We ran transition-state theory on ωB97M-V//r2SCAN+rVV10 on the reaction O-[C3H9Si]* + Ru(acac)2(CO)2 → O-Ru(acac)(CO)2* + [C3H9Si]acac (Ru(acac)2(CO)2 = bis(acetylacetonato)dicarbonylruthenium) at a full inhibitor layer of (dimethylamino)trimethylsilane (bound by SiMe3(NMe2) + H* → SiC3H9* + C2H7N; 0.7 per nm²) on amorphous SiO₂ with a methylated surface, used as a model of SiOCH, having 2.8 Si-CH₃ and 1.4 OH per square nanometer (1.45 nm² slab cell, gas phase at 10 Pa) (remark: not checked against measurements; one patch of a glass that a learned potential made; the slab may have a lower form; with estimated vibrations) and found that its log10 of the surface reaction rate constant relative to the adsorbed state, k in s⁻¹, T = 250 °C is -18.6.